First-principles data

| Compound | Space group | System | Functional | Mean density of states in a window of roughly ±0.4 eV centred on E_F [states/eV per atom] |
|---|---|---|---|---|
| Ti3C2O | C2/m | Sn substituting for Ti (site 1 of 2), 1 in 18 | DFT-r2SCAN | 0.332 |